Simulation summary

MgPb₄S₂SeTe₂ (space group C2/m, monoclinic) was studied in LC-ωPBE+SOC, where its calculated band gap equals 3.70 eV.
Within r²SCAN, Al₃VZr₂ (space group R-3m, rhombohedral) (uniaxial strain ∥ [0001]: +1.2%) is found to have a ⟨ε⊥⟩ of -0.243 %.